Simulation summary

HISS gives O-deficient site (V_O) with 2 H added, close to the a-HfO$_2$/a-InGa$_3$Zn$_2$O$_8$ interface (a-HfO$_2$ side of interface 1, d = 5.8 Å) (remark: one site in one model; a lower structure may be missing; the passivant doesn't stay bonded at the defect; not checked against measurements) a ΔE of the passivation reaction with H$_2$ molecules as reference, E$_F$ = midgap of a-InGa$_3$Zn$_2$O$_8$ (ΔE < 0 exothermic) of -3.95 eV.
HSE06 hybrid DFT predicts that a Si dangling bond (backed by three C) with added H near the interface of SiO2 on 4H-SiC(1-100) (0.3 Å into the 4H-SiC from interface 1) (remark: one site in one model; a lower structure may be missing; this method missed its lab check) has a ΔE$_{pass}$ (molecular H$_2$ reference, E$_F$ at 4H-SiC midgap, negative if exothermic) of -1.58 eV.
HSE06 hybrid DFT predicts that near-interfacial V_O defect with one H atom added, a-HfO$_2$ on a-In$_2$O$_3$ (a-In$_2$O$_3$ side of interface 1, d = 0.6 Å) (remark: one site in one model; a lower structure may be missing; the passivant doesn't stay bonded at the defect; includes a wider rearrangement of the stack; not checked against measurements) has a ΔE of the passivation reaction with H$_2$ molecules as reference, E$_F$ = midgap of a-In$_2$O$_3$ (ΔE < 0 exothermic) of -3.08 eV.
HSE06 hybrid DFT gives a Si dangling bond (backed by three N) with added H near the interface of SiO2 on Si3N4 (a-Si$_3$N$_4$ side of interface 1, d = 6.8 Å) (remark: one site in one model; a lower structure may be missing; not checked against measurements) a ΔE of the passivation reaction with H$_2$ molecules as reference, E$_F$ = midgap of a-Si$_3$N$_4$ (ΔE < 0 exothermic) of -0.08 eV.